DFT-PBE run on Pt3PdGe2Si2 (Pm) (remark: doubtful: it includes the strain energy of another functional's geometry) finished: enthalpy of mixing ΔH_mix from the Pm end members Pt2GeSi and Pd2GeSi = -1.634 meV per atom